| compound | symmetry | system | theory | remark | result |
|---|---|---|---|---|---|
| lanthanum palladium copper germanide La₂PdCu₃Ge₄ | P4̄m2, no. 115 | neutral Cu vacancy (V_{Cu}) (5-fold site), 30-atom cell, from the pure elements | r²SCAN+SOC | doubtful: it includes the strain energy of another functional's geometry | energy of formation 1.0 eV |
| orthorhombic perovskite CaVO₃ | - | - | vdW-DF-cx | - | density of states within about 0.4 eV of the Fermi energy 0.361 states/eV per atom |